BiAl2S4 in P4/nnc, Br on S's site, in the growth that favours it most | r2SCAN with HSE06 band edges | ΔE_f(q = +1) with the Fermi energy at the VBM: -0.96 eV | ΔE_f(q = 0) with the Fermi energy at the VBM: 1.34 eV | ΔE_f(q = -1) with the Fermi energy at the VBM: 4.14 eV
TlCaVO4 in P21/m | hybrid DFT (HSE06) | calculated E_g (monolayer): 5.27 eV
α-quartz germanium dioxide in P3_121, S_O | hybrid DFT (HSE06) (remark: the host may rearrange around S_O(+2)) | total magnetic moment in charge state +2: 0 μ_B
baddeleyite-type hafnium oxide, Sr_Hf–W_Hf center | hybrid DFT (HSE06) (remark: the host may rearrange around Sr_Hf–W_Hf(+2); the host may rearrange around Sr_Hf(0)) | binding energy of the complex (energy released on pairing) for (Sr_Hf-W_Hf)²⁺ from Sr_Hf⁰ + W_Hf²⁺: 0.43 eV